GGA-PBE predicts that an atomically thin sheet of germanium monotelluride has an E_vac − E_VBM of 3.97 eV.

GGA-PBE predicts that Fe4Co6AlGa (I4/mmm) has a net magnetic moment μ of 1.63 μ_B/atom.

MACE-MPA-0 (machine-learned potential) gives the (10-11) surface of PdNi4 (R-3m) (8.9 Å film) a γ_surf of 2.23 J m-2.

GGA-PBE gives ordered W0.5Mo0.5 (Cmmm, No. 65) a volume per atom of 15.9 Å³ per atom.

GGA-PBE gives Li_i^0 in zinc-blende scandium mononitride (N-rich environment, 32 atoms per supercell) a formation energy of 0.36 eV.

LDA gives TiSnSSe3 (Cm, No. 8) a volume per atom of 22.5 Å³ per atom.

r²SCAN predicts that the (001) surface of AgFeAs (P4/nmm) (6.0 Å film) (remark: doubtful) has an E_vac − E_F of 3.51 eV.

GGA-PBE gives Ni2GeSi (Pmn21) a unit-cell parameter a of 3.392 angstrom, a unit cell dimension b of 5.330 angstrom, a c-axis length of 5.741 angstrom, a ρ of 6.979 g/cm^3, an average nearest-neighbor distance of 2.323 angstrom and a shortest interatomic distance of 2.279 angstrom.

r²SCAN predicts that the B2 LiPd(110) surface (10.4-Å-thick slab) has a near-Fermi-level density of states (DOS, window half-width ≈ 0.2 eV) of 0.307 states/eV per atom.

GGA-PBE gives O_N (site 4 of 4) in ordered W0.5Mo0.5N (P3m1, No. 156) (on 1 of 16 sublattice sites) an energy of substitution of -1.00 eV.

GGA-PBEsol predicts that the (010) facet of HfPtSi2 (hafnium platinum silicide) (Pmc2_1, No. 26) (6.8-Å-thick slab) has an average nearest-neighbor distance of 2.502 angstrom, a z_max − z_min of the slab's atomic positions of 5.793 angstrom and a shortest interatomic distance of 2.465 angstrom.

PET-OMat-S (machine-learned potential) predicts that Ir2NiSi6 (I4/mmm) has a volume per atom of 14.8 Å³ per atom.

r2SCAN+rVV10 gives Mg_Mn^0 in Mg3MnO4 (magnesium manganese oxide) (C2/m, No. 12) (32 atoms per supercell) a calculated maximum bandgap in the neighbourhood of the Fermi energy of 2.439 eV and a calculated highest occupied to lowest unoccupied eigenvalue gap of 2.439 eV.

r2SCAN+rVV10 gives WMoSe2Te2 (P3m1, No. 156) a unit-cell parameter a of 3.417 angstrom and a c-axis length of 27.36 angstrom.

GGA-PBE predicts that the Pt-Al compound Pt2Al3 (P-3m1, No. 164) has a near-Fermi-level density of states (DOS, window half-width ≈ 0.4 eV) of 0.189 states/eV per atom.

GGA-PBE predicts that the scheelite-type barium tungsten oxide(001) surface (6.5-Å-thick slab) has an average nearest-neighbor distance of 1.958 angstrom, a z_max − z_min of the slab's atomic positions of 5.015 angstrom and a shortest interatomic distance of 1.785 angstrom.